{"formula": "subsurface interstitial F under the Al-terminated θ-CuAl2(001) surface", "case": "1.4 F atoms/nm², most stable site 2.15 to 5 Å deep", "xc": "BEEF-vdW on rescaled rev-vdW-DF2 geometries", "remark": "the same calculation in rev-vdW-DF2 missed its lab check on pure metals; reference state: not fully relaxed", "relative energy vs. surface F [eV]": 1.49}
{"formula": "gaseous GaFI", "case": "name: fluoroiodogallium", "xc": "binary-encounter-Bethe (BEB) theory on G0W0 levels//ωB97X-D3(BJ)", "remark": "not checked against measurements", "electron-impact total ionization cross section (TICS) at 70 eV [Å²]": 9.37, "electron-impact total ionization cross section (TICS) at 100 eV [Å²]": 9.03, "electron-impact total ionization cross section (TICS) at 200 eV [Å²]": 7.27, "electron-impact total ionization cross section (TICS) at 500 eV [Å²]": 4.49, "electron-impact total ionization cross section (TICS) at 1000 eV [Å²]": 2.82}
{"formula": "the gas-phase protolysis PtCl2(CO)2 + CH3CH2OH → Pt(CH3CH2O)Cl(CO)2 + HCl", "xc": "CCSD(T)//ωB97X-D3(BJ)", "remark": "the same calculation in ωB97M-V missed its lab check on activation energies; its basis overbinds saddles with such heavy atoms, so the barrier is probably too low", "enthalpy of activation at 298 K (singlet pathway, from separated reactants) [kJ/mol]": 93.4}
{"formula": "hydroxylated α-cristobalite SiO2(101) (single silanols, 4.9 OH/nm²)", "case": "band of the O-H stretch of hydrogen-bonded OH bonded to Si (mixed with the O-H stretch of weakly hydrogen-bonded OH bonded to Hf and Si; the higher in wavenumber of 2 such; one mode per cell) at the reacting site after the step O-HfCl3* + glycol → O-HfCl2(OCH2CH2OH)* + HCl (earlier: HfCl4 binds at O-H and loses Cl as HCl), computational cell 1.6 nm² in area", "xc": "r2SCAN+rVV10", "remark": "not checked against measurements; the product may have lower forms", "IR intensity per cell from the dynamic dipole normal to the surface [km/mol]": 160}
{"formula": "hydroxylated rutile SnO2(110), with 4.7 terminal OH and 4.7 bridging OH per nm²", "case": "ordered monolayer of the aminosilane C16H37NSi (O-H* + R-SiMe2(NMe2) → O-SiMe2R* + HNMe2, R = dodecyl)", "xc": "BEEF-vdW on rev-vdW-DF2 geometries", "remark": "this kind of calculation missed its lab check; sensitive to the slab's thickness", "grafting density that minimizes the energy per molecule (candidates 2.33 and 3.11) [molecules/nm²]": 2.33}
{"formula": "aqueous [Fe(C4H4O6)(OH)(H2O)3]⁻", "case": "distorted trigonal bipyramidal, quintet, ligand bound by 1 carboxyl O, protonated at alcohol O ×2; ligand, in any protonation state: L-tartrate", "xc": "B3LYP-D4/C-PCM with no outer waters", "highest vibrational wavenumber in the harmonic approximation [1/cm]": 3818}
{"formula": "a shorted capacitor of polar (Pca21) HfO2 (111) between Ru(0001) electrodes", "case": "6 cation planes thick, hcp Ru strained to fit the film, abrupt single-domain model, polarization counted from cubic fluorite, with 1/2 O added and 1/2 H added for each outermost cation at its top interface, at the bottom electrode", "xc": "PBEsol on r2SCAN+rVV10 geometries", "remark": "the same calculation in r2SCAN+rVV10 missed its lab check; includes any change in the interface's bonding", "change in the interfacial barrier E_C − E_F on ferroelectric switching (P away from minus toward the electrode) [eV]": -0.17}
{"formula": "aqueous conversion of [Mn(C6H5O7)(H2O)3] (octahedral, quintet, ligand bound by 1 alcohol O and 2 carboxyl O, protonated at carboxyl O) to [Mn(C6H5O7)(H2O)2] (square pyramidal, quintet, ligand bound by 1 alcohol O and 2 carboxyl O, protonated at carboxyl O)", "case": "balanced by liquid water; ligand, in any protonation state: citrate", "xc": "PBE0-D3(BJ)/SMD//B3LYP-D4 with no outer waters", "remark": "not checked against measurements", "standard Gibbs free energy change at 25 °C [kJ/mol]": 12.7}